DFT results

Ir2 Mn1 Te6 (010) surface (space group C2/m, no. 12), t_film = 7.9 Å | DFT-PBEsol | γ_surf 1.02 J/m²
P1 Sr2 (space group R-3m, no. 166) | DFT (r2SCAN) | cell volume per atom 42.9 Å3/atom
Ge2 Pd1 Pt1 (space group Pmn2_1, no. 31) | DFT (r2SCAN) | elastic-constant Debye temperature T_D 304.0 K
C4 N8 Si1 Sn1 (space group P-43m, no. 215) | DFT (LDA) | median optical transition energy 6.238 eV
Nb6 Sn6 Sr1 (space group P6/mmm, no. 191), neutral Sn monovacancy (V_Sn) (site 1 of 3), 26-atom supercell, referenced to the pure elements | MACE-MPA-0 (machine-learned potential) | formation energy E_f 2.97 eV
PtIn2 (space group Fm-3m), Ru substituting for In, 1 in 16 | PET-OMat-S (machine-learned potential) | ΔE_sub 2.18 eV
Cd1 Hg1 Te2 (110) surface (space group I-42d, no. 122), t_film = 13.8 Å | EV93 | calculated minimum vertical band gap 0.994 eV
B1 Cu1 Se2 (010) surface (space group Pna2_1, no. 33), t_film = 7.3 Å | hybrid DFT (HSE06) | calculated minimum vertical band gap 2.750 eV